DFT results

tetragonal Rb2AuF5 in P4/mmm
functional: DFT-r2SCAN
remark: doubtful: two programs disagree under PBEsol
lattice constant c: 4.911 angstrom

tetragonal PTO in P4mm, under biaxial strain of +3% in the (100) plane
functional: DFT-r2SCAN
remark: doubtful: two programs disagree under PBEsol
lattice constant c: 4.621 angstrom
experiment: unstrained PbTiO3 (tetragonal, P4mm): a = 3.902, c = 4.147 Å

tetragonal AuGaSe2 in P42/m, under biaxial strain of -1% in the (110) plane
functional: DFT-HSE06
lattice constant c: 6.332 angstrom
D_calc: 5.203 g/cm³
avg. NN distance rNN: 2.429 angstrom
minimum first-shell distance around Se: 2.423 angstrom
d_max from Se to its first coordination shell: 2.443 angstrom

B5PAsSb3 in R3m, +1.5% biaxial strain in the (10-10) plane
functional: DFT-HSE06
lattice constant c: 44.09 angstrom
D_calc: 5.408 g/cm³
avg. NN distance rNN: 2.118 angstrom
minimum first-shell distance around B: 1.957 angstrom
d_max from B to its first coordination shell: 2.310 angstrom
(10-10) out-of-plane strain: -0.481 %

wurtzite ZnO in P63mc, +2.4% biaxial strain in the (10-10) plane
functional: DFT-HSE06
lattice constant c: 5.349 angstrom
D_calc: 5.532 g/cm³
avg. NN distance rNN: 1.989 angstrom
minimum first-shell distance around Zn: 1.989 angstrom
d_max from Zn to its first coordination shell: 2.006 angstrom
(10-10) out-of-plane strain: -2.479 %
experiment: unstrained ZnO (hexagonal (6mm), P63mc): density 5.68 g/cm³ (single crystal); unstrained ZnO (wurtzite, P63mc): a = 3.25, c = 5.213 Å (298 K)

hexagonal AgRhO2 in P63/mmc
functional: DFT-r2SCAN
remark: doubtful: two programs disagree under PBEsol
lattice constant c: 12.45 angstrom

Ca4AsSbO in I4mm, +0.8% biaxial strain in the (100) plane
functional: DFT-HSE06
lattice constant c: 16.29 angstrom
D_calc: 3.583 g/cm³
avg. NN distance rNN: 2.631 angstrom
minimum first-shell distance around Sb: 3.224 angstrom
d_max from Sb to its first coordination shell: 3.338 angstrom
(100) out-of-plane strain: -0.379 %

rhombohedral BaPbI in R-3m, +1% uniaxial strain parallel to [11-20]
functional: r²SCAN+D3(BJ)
lattice constant c: 36.91 angstrom
D_calc: 5.939 g/cm³
avg. NN distance rNN: 3.316 angstrom
minimum first-shell distance around Ba: 3.419 angstrom
d_max from Ba to its first coordination shell: 3.540 angstrom
average strain perpendicular to the loading direction: -0.383 %

rhombohedral Ca2Co3Au in R-3m, under biaxial strain of -2% in the (10-10) plane
functional: DFT-r2SCAN
lattice constant c: 13.65 angstrom
D_calc: 7.527 g/cm³
avg. NN distance rNN: 2.684 angstrom
minimum first-shell distance around Co: 2.476 angstrom
d_max from Co to its first coordination shell: 3.272 angstrom
(10-10) out-of-plane strain: 1.532 %

rhombohedral ZnCN2 (zinc cyanamide) in R-3m, under biaxial strain of -0.8% in the (11-20) plane
functional: DFT-PBEsol
lattice constant c: 13.88 angstrom
D_calc: 4.209 g/cm³
avg. NN distance rNN: 1.458 angstrom
minimum first-shell distance around C: 1.232 angstrom
d_max from C to its first coordination shell: 1.232 angstrom
(11-20) out-of-plane strain: 0.835 %

tetragonal ordered Ge0.25Si0.75 in P-4m2, +0.8% uniaxial strain parallel to [100]
functional: DFT-r2SCAN
lattice constant c: 10.94 angstrom
D_calc: 3.132 g/cm³
avg. NN distance rNN: 2.375 angstrom
minimum first-shell distance around Si: 2.361 angstrom
d_max from Si to its first coordination shell: 2.401 angstrom
average strain perpendicular to the loading direction: -0.155 %

triclinic RbHgBiBr3Cl3 in P1
functional: DFT-r2SCAN
remark: doubtful: two programs disagree under PBEsol
lattice constant c: 7.329 angstrom
avg. NN distance rNN: 2.726 angstrom